Q: What does rev-vdW-DF2 give for two parallel WSi2N4 layers in the registry midway between AbBcBbA BcCaCcB and AbBcBbA CaAbAaC (2 GPa pressure applied perpendicular to the layers, first letter is the lowest site, anion sites in capitals) (remark: not checked against measurements)?
A: The energy (enthalpy) relative to AbBcBbA BcCaCcB stacking is 18.83 meV per unit cell and the perpendicular distance between facing atomic planes of neighbouring layers is 2.907 Å.